Simulation summary

Task: estimate the LDA result for a neutral Hg vacancy defect (Vac_Hg) in ordered Mg₀.₅Hg₀.₅Se₀.₅Te₀.₅ (Pmm2) (32-atom cell, from the pure elements) (remark: doubtful: it includes the strain energy of another functional's geometry).
Answer: E_form 2.4 eV

Task: estimate the MVS result for a N-for-O substitution (N_O) in a sheet of OsTlOCl₄ (1 in 4).
Answer: work function 6.9 eV

Q: What does PBEsol give for a neutral Pt-on-In antisite defect (Pt_In) in Pt₄InP (P4/mmm) (24-atom cell)?
A: The average DOS within approximately ±0.4 eV of the Fermi level is 0.423 states/eV per atom.

Q: What does r2SCAN give for an I-for-Se substitution (I_Se) (site 1 of 3) in Cd₅HgSe₃Te₃ (P3m1) (1 in 9)?
A: The a-axis lattice constant is 4.547 Å, the unit-cell edge length c is 22.15 Å, the mean distance between the dopant and its 4 nearest neighbours is 3.097 Å and the atomic volume change ΔΩ/Ω0 is 2.806 %.

Q: What does HISS give for the (0 1 0) surface of AgInZrTe₃ (P2₁/m) (8.2 Å film)?
A: The E_vac − E_VBM is 5.4 eV.

Task: estimate the PET-OMat-S (machine-learned potential) result for IrNiPd₄ (Amm2).
Answer: arithmetic mean of the Voigt and Reuss shear moduli 48.83 GPa, Young's modulus E in the Hill approximation 134.9 GPa, highest Γ-point phonon frequency of the simulation cell 224.4 cm⁻¹, mixing energy relative to IrNi₅ and IrPd₅ in the Amm2 structure 29.51 meV/atom, Hill-averaged Poisson ratio 0.381 and isotropic aggregate VP 4.444 km s⁻¹

Task: estimate the r2SCAN result for a Ti-for-Pt substitution (Ti_Pt) in CoPt₃ (Pm-3m) (1 in 24) (remark: doubtful).
Answer: net spin magnetic moment per cell 22.24 μ_B

Task: estimate the r2SCAN result for Se substituting for S (next to 3 Cu and 1 Ge) in Cu2GeS3 (Imm2) (1 in 15).
Answer: average DOS within approximately ±0.4 eV of the Fermi level 0.118 states/eV per atom